* KTl₂Bi (space group No. 225): DFT-PBE (remark: without LO-TO splitting) top optical phonon 114 cm⁻¹
* Ba₂InNbO₆ (space group No. 123), +1% biaxial strain in the (001) plane: SevenNet-l3i5 (machine-learned potential) (remark: without LO-TO splitting) top optical phonon 726 cm⁻¹
* ScCu₂GaO₄ (space group No. 164), -3% biaxial strain in the (0001) plane: DFT-r2SCAN (remark: without LO-TO splitting) top optical phonon 763 cm⁻¹
* PtLiSi (space group No. 216): DFT-r2SCAN (remark: without LO-TO splitting) top optical phonon 432 cm⁻¹